With RPBE//rev-vdW-DF2, we obtain for the reaction CH3CCH* → CH2CCH* + H* on Si-terminated PtSi(011) (axes b < a < c) (remark: not checked against measurements) a ΔE of reaction with adsorbates at infinite separation of 0.44 eV.
Calculations on the reaction C2H3O2* → CH3* + CO2 at a full inhibitor layer of acetic acid (bound by AcOH → C2H3O2* + ½ H2; 7.6 per nm²) on bare Ru(0001) (1.57 nm² cell) with optB88-vdW//r²SCAN+rVV10 (remark: r2SCAN+rVV10 missed its lab check on layers' densities and losses; other bonds change too; the gaseous product is hardly bound there) yield a ΔE_rxn (adsorbed products) of 3.09 eV.
With r²SCAN+rVV10//rev-vdW-DF2, we obtain for the reaction MoCp(CO)2(NO)* → MoCp(CO)(NO)* + CO* on Mo(110) (remark: this method puts whole depositions too far uphill) a ΔE of reaction with adsorbates at infinite separation of -0.13 eV.
Calculations on the reaction pyrrole → C4H4N* + H* (by C-H scission) on pristine W(110) (1.13 nm² cell) with optB88-vdW//r²SCAN+rVV10 (remark: not checked against measurements) yield a reaction energy before product desorption, relative to the separated reactants of -2.41 eV.
With optB88-vdW//r²SCAN+rVV10, we obtain for the reaction [C2H3O2]* + Mo(cht)(CO)3 → [C2H3O2]Mo(cht)(CO)2* + CO (Mo(cht)(CO)3 = tricarbonyl(cycloheptatriene)molybdenum) at a full inhibitor layer of acetic acid (bound by AcOH + NH2* → C2H3O2* + NH3; 4.3 per nm²), less one molecule per cell, on amorphous Si3N4, surface groups: 4.3 NH2/nm² + 4.3 NH/nm² (1.16 nm² cell) (remark: not checked against measurements; its edge-sharing tetrahedra may be unusually reactive; one patch of a glass that a learned potential made; the separated products may be too high; the slab has a lower form) a reaction energy including product desorption, relative to the separated reactants of 0.79 eV.
With r²SCAN+rVV10//rev-vdW-DF2, we obtain for the reaction Al(CH3)ClI* → Al(CH3)I* + Cl* on Al-terminated Al3Ta(110) (remark: this method puts whole depositions too far uphill) a ΔE of reaction with adsorbates at infinite separation of 0.49 eV.
Calculations on the reaction chain-C6* → CCCCC* + C* on Ru/Si-terminated CsCl-type RuSi(110) (chain-C6: a chain of bare carbon atoms) with r²SCAN+rVV10//rev-vdW-DF2 (remark: not checked against measurements) yield a ΔE of reaction with adsorbates at infinite separation of 0.50 eV.
Calculations on the reaction SiHF3* → SiF3* + H* on Ni-terminated δ-Ni2Si(100) (axes b < a < c) with RPBE//rev-vdW-DF2 (remark: not checked against measurements) yield a ΔE of reaction with adsorbates at infinite separation of -0.11 eV.
With rev-vdW-DF2, we obtain for the reaction Al(CH2CHCH2)Cl* → Al(CH2CHCH2)* + Cl* on Al/Ni-terminated NiAl(110) (remark: this method puts whole depositions too far uphill) a ΔE of reaction with adsorbates at infinite separation of 0.56 eV.
With rev-vdW-DF2//r²SCAN+rVV10, we obtain for the etch step F2(g) → F (on its neighbour Si and a further Si) + F (on the site's own Si), with the surface's Si-Si parted (the first reaction of F2 near the Si-Si back bond of (*Si)3SiH) on Si(111) with one H bonded to every outermost Si atom (1.15 nm² cell) (remark: not checked against measurements) a ΔE from the separated reactants to the product of -4.98 eV.
Calculations on the dissociation of adsorbed CHCHC into adsorbed C2H2 and adsorbed atomic carbon on the Si-terminated (111) surface of C54 TiSi2 with rev-vdW-DF2 (remark: not checked against measurements; the surface itself rearranges) yield a ΔE of reaction with adsorbates at infinite separation of -0.04 eV.
Calculations on MoO(OH)Br2* + H* → MoOBr2* + H2O* on the Si-terminated (10-11) surface of hexagonal MoSi2 with rev-vdW-DF2 (remark: this method puts whole depositions too far uphill) yield a ΔE of reaction with adsorbates at infinite separation of 0.28 eV.
Calculations on acac ligand fragmentation (acac* → CH3C(O)CHC(CH2)O* + H*) on Rh(211) (acac: acetylacetonate) with r²SCAN+rVV10//rev-vdW-DF2 (remark: not checked against measurements; the slab's lower magnetic state isn't used) yield a ΔE of reaction with adsorbates at infinite separation of -0.31 eV.
With RPBE//rev-vdW-DF2, we obtain for the reaction CoCp(CO)2* + O* → Co(cyclo[CCHCHCHCH])(CO)2* + OH* on Co(0001) (remark: this method puts whole depositions too far uphill) a ΔE of reaction with adsorbates at infinite separation of 0.71 eV.
With optB88-vdW//r²SCAN+rVV10, we obtain for the reaction MoCl5 → MoCl4* + Cl* on pristine Cu(111) (0.88 nm² cell) (remark: not checked against measurements) a reaction energy before product desorption, relative to the separated reactants of -2.86 eV.
Calculations on the reaction I* + H* → HI(g) (recombinative desorption) at neighbouring atoms of two dimers in one row (Ge-I and Ge-H) on otherwise adsorbate-free Si(001)-(2×1) (2.36 nm² cell) with HSE06-D3(BJ)//r²SCAN+rVV10 (remark: not checked against measurements; a state with two lone dangling bonds may have a lower, spin-polarized form) yield a reaction energy to the separated products of 2.19 eV.